Simulation summary

Task: estimate the r2SCAN+rVV10 result for monoclinic TiZrHfTe6 in Cm.
Answer: near-Fermi-level density of states (DOS, window half-width ≈ 0.4 eV) 0.344 states/eV per atom

Task: estimate the r2SCAN result for orthorhombic AlPdPt2 in Fmmm.
Answer: near-Fermi-level density of states (DOS, window half-width ≈ 0.4 eV) 0.521 states/eV per atom

Q: What does vdW-DF-cx give for rhombohedral FeV3Hf2 in R-3m?
A: The near-Fermi-level density of states (DOS, window half-width ≈ 0.4 eV) is 1.022 states/eV per atom.

Task: estimate the rVV10 result for Cl substituting for S (site 1 of 4) in trigonal Mo3TiS4Se4 in P3m1 (1 out of 16).
Answer: near-Fermi-level density of states (DOS, window half-width ≈ 0.4 eV) 0.313 states/eV per atom

Q: What does r2SCAN give for a neutral missing vanadium atom in tetragonal Pt6VZr in P4/mmm (32 atoms per supercell)?
A: The near-Fermi-level density of states (DOS, window half-width ≈ 0.4 eV) is 0.662 states/eV per atom, the spin polarisation near the Fermi level is 32.19 %, the net spin magnetic moment per cell is 3.339 Bohr magnetons and the max. atomic spin moment ms is 1.669 Bohr magnetons.

Task: estimate the PBEsol result for a neutral missing N atom (site 8 of 8) in monoclinic ordered Hf0.375Zr0.5Ti0.125N in Cm (48 atoms per supercell).
Answer: near-Fermi-level density of states (DOS, window half-width ≈ 0.4 eV) 0.336 states/eV per atom

Q: What does r2SCAN give for neutral Ni on the Fe site in trigonal Ni7Fe2 in P-31m (27 atoms per supercell)?
A: The near-Fermi-level density of states (DOS, window half-width ≈ 0.4 eV) is 0.933 states/eV per atom, the spin polarisation near the Fermi level is -65.75 %, the net spin magnetic moment per cell is 29.74 Bohr magnetons and the max. atomic spin moment ms is 3.057 Bohr magnetons.

Q: What does PBEsol give for neutral S on the P site in cubic Cu3PS4 in P-43m (32 atoms per supercell)?
A: The near-Fermi-level density of states (DOS, window half-width ≈ 0.4 eV) is 0.362 states/eV per atom.